dititanium nitride in P42/mnm, V_N–C complex, C next to 6 Ti, including the vacancy's formation, C taken from diamond, removed N referred to the pure element
functional: DFT-r2SCAN
remark: not checked against measurements
E_sol (no ZPE): 1.92 eV

non-crystalline HfO2 with 6.7 F atoms per square nanometre, ligand transfer F* + SnCl4 → Cl* + SnFCl3, which hands Cl to a top Hf atom (originally bonded to 5 F and 1 O), 1.19 nm² cell
functional: transition-state theory on HSE06-D3(BJ)//r2SCAN+rVV10
remark: r2SCAN+rVV10 missed its lab check on barriers; a higher saddle may lie on the way; a lower path may exist; one patch of a glass that a learned potential made; the barrier may be largely the molecule's release from another site; the products lie above the transition state; the surface is metastable, as it has a lower form
log10 of the gas-surface reaction rate per open site in s⁻¹ at 1 Torr and 250 °C, gas phase as the initial state: 2.3
log10 of the gas-surface reaction rate per open site in s⁻¹ at 1 Torr and 350 °C, gas phase as the initial state: 1.9
lg(k/s⁻¹) at 150 °C, reactant already adsorbed: 1.0
lg(k/s⁻¹) at 250 °C, reactant already adsorbed: 3.1
lg(k/s⁻¹) at 350 °C, reactant already adsorbed: 4.6

a-InGaZnO (In:Ga:Zn = 1:1:2), O atom (bonded to 2 In and 1 Zn at 1.90 to 2.21 Å), defect-free, quenched sample 1
functional: HSE06 on r2SCAN geometries
remark: such values missed their lab check; a learned potential made the glass
C_Q (e²qQ/h) of ¹⁷O: 4.43 MHz

beta-gallium sesquioxide, phosphorus atom occupying a gallium lattice site, tetrahedral Ga site, charge +2, no free-carrier scattering, 1e20 defects/cm³
functional: PBEsol (partly with r2SCAN force constants) + T-matrix and Boltzmann transport
remark: the same calculation in r2SCAN missed its lab check on dopants that give free carriers; the defect's scattering is probably a little low; the longest shear waves are probably too slow
average inverse relaxation time for phonon-defect scattering at 1 THz (force-constant change ΔK only): 0.50 ns⁻¹

amorphous InGaZnO4 of low density (4.75 g/cm³), O atom (bonded to 1 In, 1 Ga and 1 Zn; 3.46 Å from the defect) at interstitial H (charge -1; as H on metal; nearest metals Ga at 1.5 Å, Ga at 3.2 Å and In at 4.0 Å)
functional: DFT-r2SCAN
remark: such values missed their lab check; a learned potential made the glass; usually not the lowest form at this charge
C_Q (e²qQ/h) of ¹⁷O: 3.12 MHz
electric-field-gradient (EFG) asymmetry η: 0.80

wurtzite-type CoO(0001) surface with a bridging OH coverage of 5.7 nm⁻² (model of the native oxide of Co), reaction O-H* + HfCp(OMe)3 → O-Hf(OMe)3* + CpH (HfCp(OMe)3 = (cyclopentadienyl)trimethoxohafnium), 1.40 nm² cell
functional: optB88-vdW//r2SCAN+rVV10
remark: r2SCAN+rVV10 missed its lab check on barriers; includes a rearrangement of the surface; other bonds change too; this method nearly closes the oxide's gap
E_a from the adsorbed state: 0.73 eV

gas-phase reaction [Pb(OEt)2]2 → 2 Pb(OEt)2
functional: a collision-limit estimate on r2SCAN-D4//PBE0-D3(BJ)
remark: not checked against measurements
log10 of the upper limit to the high-pressure-limit rate constant (s⁻¹) at 200 °C: 1.0
log10 of the upper limit to the high-pressure-limit rate constant (s⁻¹) at 300 °C: 4.3
log10 of the upper limit to the high-pressure-limit rate constant (s⁻¹) at 400 °C: 6.5

*CHNH2 → *CHNH + *H over Ru(10-11)
functional: optB88-vdW//rev-vdW-DF2
remark: not checked against measurements
reaction energy relative to isolated adsorbed species, without coadsorbate interactions: -0.73 eV